{"formula": "H-covered Si(001)-2×1", "case": "reaction Si3H8(g) + H* → Si2H5* + SiH4(g) (exchange with a surface group; the molecule's Si atom gives one of its own H atoms to the leaving group, and takes the surface's) at a surface Ge atom next to Si, 2.36 nm² cell", "xc": "transition-state theory on r2SCAN+rVV10", "remark": "not checked against measurements", "base-10 logarithm of the per-site rate (s⁻¹, per free site) of barrier crossing from the gas at 1 Torr and 400 °C": -9.6, "base-10 logarithm of the per-site rate (s⁻¹, per free site) of barrier crossing from the gas at 1 Torr and 600 °C": -7.0, "base-10 logarithm of the per-site rate (s⁻¹, per free site) of barrier crossing from the gas at 1 Torr and 800 °C": -5.4, "base-10 logarithm of the per-site rate (s⁻¹, per free site) of barrier crossing from the gas at 1 Torr and 1000 °C": -4.2, "log₁₀ of the first-order rate constant for reaction from the adsorbed state, in s⁻¹, at 400 °C": -0.4, "log₁₀ of the first-order rate constant for reaction from the adsorbed state, in s⁻¹, at 600 °C": 2.7}
{"formula": "GaAs (001) (clean, c(4x4) alpha phase)", "case": "reaction AsH3(g) → AsH2* + H* (dissociative adsorption; AsH2 goes to the Ga atom and H to the As atom) at the two atoms of one dimer (bare Ga and bare As), site: central dimer of a block, cell area: 1.28 nm²", "xc": "transition-state theory on rev-vdW-DF2//r2SCAN+rVV10", "remark": "r2SCAN+rVV10 missed its lab check on barriers", "base-10 logarithm of the per-site rate (s⁻¹, per free site) of barrier crossing from the gas at 1 Torr and 400 °C": -2.4, "base-10 logarithm of the per-site rate (s⁻¹, per free site) of barrier crossing from the gas at 1 Torr and 550 °C": -1.4, "base-10 logarithm of the per-site rate (s⁻¹, per free site) of barrier crossing from the gas at 1 Torr and 700 °C": -0.7, "log₁₀ of the first-order rate constant for reaction from the adsorbed state, in s⁻¹, at 400 °C": 4.7, "log₁₀ of the first-order rate constant for reaction from the adsorbed state, in s⁻¹, at 550 °C": 6.1, "log₁₀ of the first-order rate constant for reaction from the adsorbed state, in s⁻¹, at 700 °C": 7.2}
{"formula": "Si(100)-(2×1), with one F on each dimer atom", "case": "etch step (*Si)2(*SiF)SiF + HF(g) → (*Si)(*SiF)SiF2 + *SiH (HF breaking the Si-Si back bond; doped with As; As in place of a subsurface Si, two bonds from the site), 1.18 nm² cell", "xc": "transition-state theory on r2SCAN+rVV10", "remark": "this method missed its lab check on barriers; a state is metallic, and so sensitive to the k-mesh; for very heavy doping, and the dopant's effect is uncertain by about 0.1 eV", "log10 reaction rate (s⁻¹ per free site, from gas, 1 Torr, 25 °C)": -15.5, "log10 reaction rate (s⁻¹ per free site, from gas, 1 Torr, 250 °C)": -7.5, "log10 reaction rate (s⁻¹ per free site, from gas, 1 Torr, 600 °C)": -3.1, "base-10 logarithm of the first-order rate constant in s⁻¹ for reaction of the adsorbed reactant at 25 °C": -13.2, "base-10 logarithm of the first-order rate constant in s⁻¹ for reaction of the adsorbed reactant at 250 °C": -2.2, "base-10 logarithm of the first-order rate constant in s⁻¹ for reaction of the adsorbed reactant at 600 °C": 3.6}
{"formula": "bare monoclinic HfO2(-111)", "case": "ligand transfer O* + CF4 → O-CF3* + F*, which hands F to a top Hf atom (originally bonded to 6 O), 1.31 nm² cell", "xc": "transition-state theory on HSE06-D3(BJ)//r2SCAN+rVV10", "remark": "not checked against measurements", "log10 of the rate per empty site in s⁻¹ for gas-phase reactant at 1 Torr crossing the barrier at 150 °C": -21.8, "log10 of the rate per empty site in s⁻¹ for gas-phase reactant at 1 Torr crossing the barrier at 250 °C": -17.2, "log10 of the rate per empty site in s⁻¹ for gas-phase reactant at 1 Torr crossing the barrier at 350 °C": -14.0, "log10 of the first-order rate constant in s⁻¹ for reaction of the adsorbed reactant at 150 °C": -14.2, "log10 of the first-order rate constant in s⁻¹ for reaction of the adsorbed reactant at 250 °C": -9.2, "log10 of the first-order rate constant in s⁻¹ for reaction of the adsorbed reactant at 350 °C": -5.7}
{"formula": "Ge(100)-(2×1) surface with every surface dimer terminated by one Cl per atom", "case": "etch step (*Ge)2(*GeCl)GeCl + HCl(g) → (*Ge)(*GeCl)GeCl2 + *GeH (HCl breaking the Ge-Ge back bond), 1.28 nm^2 surface supercell", "xc": "transition-state theory on HSE06-D3(BJ)//r2SCAN+rVV10", "remark": "r2SCAN+rVV10 missed its lab check on barriers", "log10 of the rate per empty site in s⁻¹ for gas-phase reactant at 1 Torr crossing the barrier at 25 °C": -22.0, "log10 of the rate per empty site in s⁻¹ for gas-phase reactant at 1 Torr crossing the barrier at 250 °C": -11.3, "log10 of the rate per empty site in s⁻¹ for gas-phase reactant at 1 Torr crossing the barrier at 600 °C": -5.6, "log10 of the first-order rate constant in s⁻¹ for reaction of the adsorbed reactant at 25 °C": -15.9, "log10 of the first-order rate constant in s⁻¹ for reaction of the adsorbed reactant at 250 °C": -4.5}
{"formula": "amorphous Si₃N₄ surface terminated with 4.3 NH₂ and 4.3 NH per nm²", "case": "etch step (*N)2SiF2 + HF(g) → (*N)SiF3 + *NH (HF breaking the Si-N back bond; once the site has reacted with 1 HF), site: Si, initial bonds: F 1.59 Å, F 1.61 Å, N 1.73 Å, N 1.75 Å, bond broken: 1.73 Å, cell area: 1.16 nm²", "xc": "transition-state theory on HSE06-D3(BJ)//r2SCAN+rVV10 with a ωB97M-V cluster correction", "remark": "r2SCAN+rVV10 missed its lab check on barriers; its edge-sharing tetrahedra may be unusually reactive; one patch of a glass that a learned potential made; one site of one small amorphous model; the surface is metastable, as it has a lower form", "log10 reaction rate (s⁻¹ per free site, from gas, 1 Torr, 25 °C)": -13.2, "log10 reaction rate (s⁻¹ per free site, from gas, 1 Torr, 250 °C)": -6.5, "log10 reaction rate (s⁻¹ per free site, from gas, 1 Torr, 600 °C)": -2.9, "base-10 logarithm of the first-order rate constant in s⁻¹ for reaction of the adsorbed reactant at 25 °C": -9.0, "base-10 logarithm of the first-order rate constant in s⁻¹ for reaction of the adsorbed reactant at 250 °C": 0.1, "base-10 logarithm of the first-order rate constant in s⁻¹ for reaction of the adsorbed reactant at 600 °C": 5.0}
{"formula": "α-cristobalite SiO2(101) with 4.9 single silanols per nm²", "case": "etch step (*CH2)(*O)2SiF + CH3F(g) → (*O)2SiF2 + *CH2(CH3) (CH3F breaking the Si-C back bond; CH2 in place of one of the site's O neighbours), 1.63 nm² cell", "xc": "transition-state theory on ωB97M-V//r2SCAN+rVV10", "remark": "r2SCAN+rVV10 missed its lab check on barriers", "log10 of the rate per empty site in s⁻¹ for gas-phase reactant at 1 Torr crossing the barrier at 25 °C": -50.0, "log10 of the rate per empty site in s⁻¹ for gas-phase reactant at 1 Torr crossing the barrier at 250 °C": -27.6, "log10 of the rate per empty site in s⁻¹ for gas-phase reactant at 1 Torr crossing the barrier at 600 °C": -15.4, "log10 of the first-order rate constant in s⁻¹ for reaction of the adsorbed reactant at 25 °C": -45.2, "log10 of the first-order rate constant in s⁻¹ for reaction of the adsorbed reactant at 250 °C": -20.8, "log10 of the first-order rate constant in s⁻¹ for reaction of the adsorbed reactant at 600 °C": -7.8}
{"formula": "hydroxyl-terminated α-Al₂O₃(0001), 15.3 bridging OH per nm²", "case": "reaction O-MoF5* + H2O → O-MoF4(OH)* + HF (co-reactant's ligand exchange; following O-H* + MoF6 → O-MoF5* + HF; the grafted Mo is bonded to one O of the surface), periodic surface cell, 1.37 nm²", "xc": "transition-state theory on rev-vdW-DF2//r2SCAN+rVV10", "remark": "r2SCAN+rVV10 missed its lab check on barriers; the saddle may be that of another motion", "base-10 logarithm of the per-site rate (s⁻¹, per free site) of barrier crossing from the gas at 1 Torr and 100 °C": -2.3, "base-10 logarithm of the per-site rate (s⁻¹, per free site) of barrier crossing from the gas at 1 Torr and 200 °C": -1.9, "base-10 logarithm of the per-site rate (s⁻¹, per free site) of barrier crossing from the gas at 1 Torr and 300 °C": -1.7, "base-10 logarithm of the per-site rate (s⁻¹, per free site) of barrier crossing from the gas at 1 Torr and 400 °C": -1.5, "log₁₀ of the first-order rate constant for reaction from the adsorbed state, in s⁻¹, at 100 °C": 0.0, "log₁₀ of the first-order rate constant for reaction from the adsorbed state, in s⁻¹, at 200 °C": 2.0}